DFT results

compound & case & theory & remark & atomic s spin population ρ_s in the PAW sphere [electrons] & p contribution to the atom's net spin in its projector augmented-wave (PAW) sphere [electrons] \\
\hline
InGaZnO4 (amorphous, low density, 5.53 g/cm³) & O atom (neighbours Zn at 1.98 Å (which has 4 O), Zn at 2.04 Å (3 O), In at 2.13 Å (4 O), In at 2.28 Å (5 O); 3.39 Å from the defect) at an O vacancy (charge +1; the missing O was bonded to 1 Ga and 2 Zn; nearest metals Ga at 1.6 Å, Zn at 1.9 Å, Ga at 3.0 Å, Zn at 3.2 Å and Ga at 3.7 Å) & HSE06 on r²SCAN geometries & a learned potential made the glass; this form is never the stable one in HSE06 & 0.006 & 0.048 \\